Calculated properties

- MgSnAs2 (R3m, #160), -0.75% [11-20] uniaxial strain: PET-MAD-S 1.6 (machine-learned potential) energy relative to the unstrained structure 0.267 meV per atom, uniaxial stress σ (positive in tension) -0.431 GPa
- zinc silicon nitride (P3m1, #156), biaxially strained by +3.6% in the (0001) plane: PET-OMAD-S (machine-learned potential) energy relative to the unstrained structure 34.13 meV per atom, average in-plane stress (σxx + σyy)/2 (tensile > 0) 13.21 GPa
- Cd3Se2Te (P3m1, #156), +2.25% strain along [0001], no Poisson relaxation: bond-order (force field) energy relative to the unstrained structure 3.542 meV per atom, uniaxial stress σ (positive in tension) 1.670 GPa
- Zn4SnGeSi2N8 (P1, #1), -2% [100] uniaxial strain: SevenNet-l3i5+D3(BJ) (machine-learned potential) energy relative to the unstrained structure 4.075 meV per atom, uniaxial stress σ (positive in tension) -5.648 GPa
- Ga3Al3P4As2 (Pmm2, #25), +2% strain along [010], no Poisson relaxation: DFT (PBE) energy relative to the unstrained structure 3.735 meV per atom, uniaxial stress σ (positive in tension) 2.771 GPa
- zinc telluride (F-43m, #216), -1.5% [110] uniaxial strain: PBE+D3(BJ) energy relative to the unstrained structure 1.503 meV per atom, uniaxial stress σ (positive in tension) -0.995 GPa
- ordered Cd0.5Zn0.5O (Cm, #8), biaxially strained by -1% in the (001) plane: DFT (PBEsol) energy relative to the unstrained structure 0.942 meV per atom, average in-plane stress (σxx + σyy)/2 (tensile > 0) -1.081 GPa
- Sn2GePb5 (P3m1, #156), -0.75% [0001] uniaxial strain: PET-OMat-S (machine-learned potential) energy relative to the unstrained structure 0.318 meV per atom, uniaxial stress σ (positive in tension) -0.348 GPa
- SnSi2Ge3 (P3m1, #156), biaxially strained by +2% in the (0001) plane: GFN1-xTB (tight binding) energy relative to the unstrained structure 7.604 meV per atom, average in-plane stress (σxx + σyy)/2 (tensile > 0) 2.416 GPa
- CuPt-ordered InSb0.5As0.5, biaxially strained by -2.4% in the (0001) plane: DFT (PBEsol) energy relative to the unstrained structure 11.46 meV per atom, average in-plane stress (σxx + σyy)/2 (tensile > 0) -2.512 GPa
- ZrMoC2 (P4/mmm, #123), +2.25% strain along [001], no Poisson relaxation: PET-OMAD-S (machine-learned potential) energy relative to the unstrained structure 9.665 meV per atom, uniaxial stress σ (positive in tension) 11.52 GPa
- ordered W0.5Mo0.5Pt (Pm, #6), +4.5% strain along [001], no Poisson relaxation: PET-MAD-S 1.6 (machine-learned potential) energy relative to the unstrained structure 35.95 meV per atom, uniaxial stress σ (positive in tension) 15.71 GPa
- Mg2Sc2AlGaO8 (Pm, #6), +1.6% [100] uniaxial strain: DFT-LDA energy relative to the unstrained structure 1.570 meV per atom, uniaxial stress σ (positive in tension) 3.102 GPa
- Ru2GeSi (P21), +0.75% uniaxial strain along [010]: PET-OMat-S (machine-learned potential) energy relative to the unstrained structure 0.295 meV per atom, uniaxial stress σ (positive in tension) 0.932 GPa
- In3GaP2As2 (Cm), -1% biaxial strain in the (001) plane: DFT (PBE) energy relative to the unstrained structure 1.604 meV per atom, average in-plane stress (σxx + σyy)/2 (tensile > 0) -0.984 GPa
- Hg2Zn5S6Te (R3m, #160), biaxially strained by -2% in the (0001) plane: Stillinger-Weber (force field) energy relative to the unstrained structure 9.938 meV per atom, average in-plane stress (σxx + σyy)/2 (tensile > 0) -3.518 GPa